Calculated properties

We ran RPBE on a Σ5 (001) twist bicrystal of bcc Mo with Al at the interface (1.01 solute atoms/nm²) (remark: the same calculation in r2SCAN missed its lab check) and found that its impurity segregation energy at its preferred segregation site, relative to its preferred site in bulk molybdenum (negative if bound) is -0.24 eV.